Computed values

crystal	space group	system	method	calculated band gap Eg [eV]
Au6CuAgSn6	R3	-	HSE06	0.00
Hf3PtSe8	C2/m	-	HSE06+D3	0.98
Nb6Mo5Al	Immm	(001) surface, 13.6 Å film	HSE06	0.00
Mg5Bi	-	slab model of the (10-10) surface, approximately 8 Å in thickness, {11-20}-oriented in the parent hexagonal frame, indium in place of the outermost magnesium	LDA	0.00
FeCoPt6	Fm-3m	-	PBEsol+DMFT	0.00
Ta10W	C2/m	(001) facet, 18.5 Å thin film	HSE03	0.00
ZrVSb	I4/mmm	(001) surface, 14.3 Å film	r²SCAN+D3(BJ)-ATM	0.00
Bi8S9O3	P1	-	DD-RSH-CAM	1.90
SrPtO3	Cmcm	(110) facet, 6.1 Å thin film	HSE06	1.38
GaAl4P2As3	Imm2	(100) facet, 7.9 Å thin film	MS0	1.54
PaO2	Fm-3m	(311) facet, 8.1 Å thin film	MS-PBEl	0.00
Mg2ZnN2	I4/mmm	-	HISS	1.72
BaBF5	Pmn21	-	sX-LDA	9.72
Ti2Al	P-62m	(10-10) facet, 13.0 Å thin film	PBEsol	0.00
Pt5Au	P4/mmm	-	HISS	0.00
SrGeF6	R-3m	(11-20) facet, 7.1 Å thin film	HSEsol	8.39